ScZrNiCu (Amm2, orthorhombic) by r²SCAN => electrons per atom (filled shells, Sc 3d) 1.9, band centre from the Fermi level (filled shells, Sc 3d) -1.87 eV, electrons per atom (filled shells, Zr 4d) 3.2, band centre from the Fermi level (filled shells, Zr 4d) -2.05 eV, electrons per atom (filled shells, Ni 3d) 8.8, band centre from the Fermi level (filled shells, Ni 3d) -2.22 eV
La2YPd2AgIn3 (Amm2) by r²SCAN => electrons per atom (filled shells, In 5p) 2.2, band centre from the Fermi level (filled shells, In 5p) -2.10 eV
RbTlCoI4 (P21/m) by r²SCAN+U+rVV10 => electrons per atom (filled shells, Rb 4p) 6.0, band centre from the valence band top (filled shells, Rb 4p) -9.90 eV, electrons per atom (filled shells, Tl 6s) 2.0, band centre from the valence band top (filled shells, Tl 6s) -3.87 eV, electrons per atom (filled shells, Tl 6p) 0.9, electrons per atom (filled shells, Co 3d) 7.4
AcSc(PO4)2 (P-3m1) by r²SCAN => electrons per atom (filled shells, P 3p) 1.0, band centre from the valence band top (filled shells, P 3p) -4.98 eV, electrons per atom (filled shells, O 2p) 5.0, band centre from the valence band top (filled shells, O 2p) -2.63 eV
Fr₂PbBi₂ (C2/m, monoclinic) by r²SCAN+rVV10 => electrons per atom (filled shells, Bi 6p) 3.7, band centre from the Fermi level (filled shells, Bi 6p) -1.86 eV
C15H9BrCl2O (P21) by r²SCAN+rVV10 => electrons per atom (filled shells, Br 4p) 5.0, band centre from the valence band top (filled shells, Br 4p) -2.31 eV, electrons per atom (filled shells, Cl 3p) 5.1, band centre from the valence band top (filled shells, Cl 3p) -3.27 eV
Fe₂ZrGe (Fm-3m, cubic) by r²SCAN => electrons per atom (filled shells, Fe 3d) 6.9, band centre from the Fermi level (filled shells, Fe 3d) -1.82 eV, electrons per atom (filled shells, Zr 4d) 3.4, band centre from the Fermi level (filled shells, Zr 4d) -2.41 eV, electrons per atom (filled shells, Ge 4s) 1.4, band centre from the Fermi level (filled shells, Ge 4s) -9.67 eV
V₃Co₃Pt₂ (Pmmm, orthorhombic) by r²SCAN => electrons per atom (filled shells, V 3d) 3.9, band centre from the Fermi level (filled shells, V 3d) -2.14 eV, electrons per atom (filled shells, Co 3d) 7.8, band centre from the Fermi level (filled shells, Co 3d) -2.43 eV, electrons per atom (filled shells, Pt 5d) 8.9, band centre from the Fermi level (filled shells, Pt 5d) -4.52 eV
MgRh₂Al₂ (P4/mbm, tetragonal) by r²SCAN => electrons per atom (filled shells, Rh 4d) 8.6, band centre from the Fermi level (filled shells, Rh 4d) -2.81 eV, electrons per atom (filled shells, Al 3p) 2.3, band centre from the Fermi level (filled shells, Al 3p) -3.72 eV
RbK3Cd2H8 (P-3m1) by r²SCAN => electrons per atom (filled shells, Rb 4p) 6.0, band centre from the valence band top (filled shells, Rb 4p) -10.23 eV, electrons per atom (filled shells, K 3p) 6.0, band centre from the valence band top (filled shells, K 3p) -13.19 eV, electrons per atom (filled shells, Cd 4d) 10, band centre from the valence band top (filled shells, Cd 4d) -6.72 eV
Tl₂HfBr₄Cl₂ (C2/m, monoclinic) by r²SCAN+rVV10 => electrons per atom (filled shells, Cl 3p) 5.4, band centre from the valence band top (filled shells, Cl 3p) -1.92 eV
C₁₄H₁₃BClF₂N₃O (P-1, triclinic) by r²SCAN+rVV10 => electrons per atom (filled shells, C 2p) 2.6, band centre from the valence band top (filled shells, C 2p) -5.87 eV, electrons per atom (filled shells, H 1s) 0.7, band centre from the valence band top (filled shells, H 1s) -6.38 eV, electrons per atom (filled shells, B 2p) 0.9, band centre from the valence band top (filled shells, B 2p) -8.15 eV
SrAs₂O₆ (P-31m, trigonal) by r²SCAN => electrons per atom (filled shells, As 4s) 0.7, band centre from the valence band top (filled shells, As 4s) -9.00 eV, electrons per atom (filled shells, As 4p) 1.2, band centre from the valence band top (filled shells, As 4p) -4.86 eV, electrons per atom (filled shells, O 2p) 5.0, band centre from the valence band top (filled shells, O 2p) -2.07 eV
Au4SnSb (F-43m) by r²SCAN => electrons per atom (filled shells, Au 5d) 9.7, band centre from the Fermi level (filled shells, Au 5d) -4.33 eV, electrons per atom (filled shells, Sn 5s) 1.9, band centre from the Fermi level (filled shells, Sn 5s) -6.38 eV, electrons per atom (filled shells, Sn 5p) 2.3, band centre from the Fermi level (filled shells, Sn 5p) -3.65 eV
ZnMnSnSe4 (Imma) by r²SCAN => electrons per atom (filled shells, Sn 5p) 2.0, electrons per atom (filled shells, Se 4p) 4.8, band centre from the Fermi level (filled shells, Se 4p) -3.20 eV
Ba₈Pt₂Au₃ (C2/m, monoclinic) by r²SCAN => electrons per atom (filled shells, Ba 5p) 6.0, band centre from the Fermi level (filled shells, Ba 5p) -14.34 eV, electrons per atom (filled shells, Pt 5d) 9.5, band centre from the Fermi level (filled shells, Pt 5d) -2.91 eV, electrons per atom (filled shells, Au 5d) 9.8, band centre from the Fermi level (filled shells, Au 5d) -4.84 eV
Ag₃Au₈In (P2/m, monoclinic) by r²SCAN => electrons per atom (filled shells, Ag 4d) 9.9, band centre from the Fermi level (filled shells, Ag 4d) -4.69 eV, electrons per atom (filled shells, Au 5d) 9.8, band centre from the Fermi level (filled shells, Au 5d) -4.43 eV, electrons per atom (filled shells, In 5s) 1.4, band centre from the Fermi level (filled shells, In 5s) -6.22 eV
Rb₂ZrBr₄F₂ (C2/m, monoclinic) by r²SCAN+rVV10 => electrons per atom (filled shells, F 2p) 5.6, band centre from the valence band top (filled shells, F 2p) -3.77 eV
K₂CeTa₅O₁₅ (P4/mbm, tetragonal) by r²SCAN+U => electrons per atom (filled shells, Ta 5d) 2.3, band centre from the valence band top (filled shells, Ta 5d) -5.72 eV, electrons per atom (filled shells, O 2p) 4.9, band centre from the valence band top (filled shells, O 2p) -4.25 eV
C₂H₃N (acetonitrile) (P2₁/c, monoclinic) by r²SCAN+rVV10 => electrons per atom (filled shells, C 2p) 2.9, band centre from the valence band top (filled shells, C 2p) -3.05 eV, electrons per atom (filled shells, H 1s) 0.7, band centre from the valence band top (filled shells, H 1s) -3.93 eV, electrons per atom (filled shells, N 2p) 3.6, band centre from the valence band top (filled shells, N 2p) -0.87 eV
ordered BiOI₀.₇₅Cl₀.₂₅ (Amm2, orthorhombic) by r²SCAN+rVV10 => electrons per atom (filled shells, I 5p) 5.3, band centre from the valence band top (filled shells, I 5p) -1.30 eV, electrons per atom (filled shells, Cl 3p) 5.5, band centre from the valence band top (filled shells, Cl 3p) -2.21 eV
MoGaB (Cmcm) by r²SCAN => electrons per atom (filled shells, Mo 4d) 5.3, band centre from the Fermi level (filled shells, Mo 4d) -3.31 eV, electrons per atom (filled shells, Ga 4s) 0.9, band centre from the Fermi level (filled shells, Ga 4s) -7.37 eV, electrons per atom (filled shells, Ga 4p) 2.0, band centre from the Fermi level (filled shells, Ga 4p) -4.71 eV
ordered PdGe₀.₂₅Si₀.₇₅ (Pm, monoclinic) by r²SCAN => electrons per atom (filled shells, Pd 4d) 9.2, band centre from the Fermi level (filled shells, Pd 4d) -4.49 eV, electrons per atom (filled shells, Ge 4s) 1.5, band centre from the Fermi level (filled shells, Ge 4s) -9.12 eV, electrons per atom (filled shells, Ge 4p) 2.7, band centre from the Fermi level (filled shells, Ge 4p) -4.23 eV
Zr2Pt (Pnma) by r²SCAN => electrons per atom (filled shells, Zr 4d) 3.0, band centre from the Fermi level (filled shells, Zr 4d) -2.44 eV, electrons per atom (filled shells, Pt 5d) 8.7, band centre from the Fermi level (filled shells, Pt 5d) -4.53 eV
Na₂TiSiS₅ (Cmc2₁, orthorhombic) by r²SCAN => electrons per atom (filled shells, Ti 3d) 2.6, band centre from the valence band top (filled shells, Ti 3d) -2.44 eV, electrons per atom (filled shells, Si 3p) 2.2, electrons per atom (filled shells, S 3p) 4.8, band centre from the valence band top (filled shells, S 3p) -2.38 eV
Zr6PdAl (I4/mmm) by r²SCAN => electrons per atom (filled shells, Zr 4d) 3.1, band centre from the Fermi level (filled shells, Zr 4d) -1.56 eV, electrons per atom (filled shells, Pd 4d) 9.2, band centre from the Fermi level (filled shells, Pd 4d) -3.58 eV, electrons per atom (filled shells, Al 3p) 2.4, band centre from the Fermi level (filled shells, Al 3p) -2.60 eV
LiAlB₂O₅ (C2/c, monoclinic) by r²SCAN => electrons per atom (filled shells, Al 3p) 0.7, band centre from the valence band top (filled shells, Al 3p) -3.51 eV, electrons per atom (filled shells, B 2p) 1.1, band centre from the valence band top (filled shells, B 2p) -4.03 eV, electrons per atom (filled shells, O 2p) 5.0, band centre from the valence band top (filled shells, O 2p) -2.41 eV
Cs₄HClF₂ (P2/m, monoclinic) by r²SCAN+rVV10 => electrons per atom (filled shells, F 2p) 5.9, band centre from the valence band top (filled shells, F 2p) -3.13 eV
Na₂CdGe₂S₆ (Cc, monoclinic) by r²SCAN => electrons per atom (filled shells, Cd 4d) 10, band centre from the valence band top (filled shells, Cd 4d) -7.38 eV, electrons per atom (filled shells, Ge 4s) 1.2, band centre from the valence band top (filled shells, Ge 4s) -9.84 eV, electrons per atom (filled shells, Ge 4p) 2.2, electrons per atom (filled shells, S 3p) 4.8
La₃LuCu₂O₈ (P4mm, tetragonal) by r²SCAN+U => electrons per atom (filled shells, La 5d) 1.2, band centre from the valence band top (filled shells, La 5d) -2.28 eV, electrons per atom (filled shells, La 4f) 0.2, band centre from the valence band top (filled shells, La 4f) -1.23 eV, electrons per atom (filled shells, Lu 5d) 1.2, band centre from the valence band top (filled shells, Lu 5d) -2.39 eV
FePt₇Cu₄ (C2/m, monoclinic) by r²SCAN => electrons per atom (filled shells, Fe 3d) 6.4, band centre from the Fermi level (filled shells, Fe 3d) -4.15 eV, electrons per atom (filled shells, Pt 5d) 9.1, band centre from the Fermi level (filled shells, Pt 5d) -3.42 eV, electrons per atom (filled shells, Cu 3d) 9.7, band centre from the Fermi level (filled shells, Cu 3d) -2.54 eV
Mg₃Si₂O₅(OH)₄ (P6₃cm, hexagonal) by r²SCAN+rVV10 => electrons per atom (filled shells, H 1s) 0.3, band centre from the valence band top (filled shells, H 1s) -5.20 eV, electrons per atom (filled shells, Si 3p) 0.9, band centre from the valence band top (filled shells, Si 3p) -5.21 eV, electrons per atom (filled shells, O 2p) 5.3, band centre from the valence band top (filled shells, O 2p) -2.80 eV